Calculated properties

Crystal & Symmetry & System & Functional & Remark & Result \\
\hline
Na$_5$HF$_4$ & C2/m, no. 12 & - & DFT-PBEsol & doubtful & m$_h$* (harmonic average over directions) 2.937 m_e \\
CaRuP & - & (100) film, about 12 Å thick (on the ordered crystal's own axes) & HSE12 & - & theoretical bandgap 0.0 eV \\